Calculated properties

| compound | symmetry | case | method | volume [Å³ per atom] |
|---|---|---|---|---|
| NiSc<sub>2</sub>Se<sub>5</sub> | No. 187 | - | r2SCAN+rVV10 | 22.3 |
| stannite Ag<sub>2</sub>CdGeSe<sub>4</sub> | No. 121 | - | r2SCAN+rVV10 | 26.0 |
| Ag<sub>2</sub>InGe | No. 194 | - | r2SCAN | 19.2 |
| AgInZrTe<sub>4</sub> | No. 91 | - | r2SCAN+rVV10 | 31.5 |
| BaFe<sub>2</sub>S<sub>4</sub> | No. 97 | - | r2SCAN | 24.8 |
| Gd<sub>2</sub>NF<sub>3</sub> | No. 72 | - | r2SCAN | 15.5 |
| HgZn<sub>2</sub>O<sub>3</sub> | No. 15 | - | r2SCAN | 13.9 |
| Ti<sub>5</sub>Ge<sub>2</sub> | No. 11 | NM calculation | r2SCAN+rVV10 | 16.3 |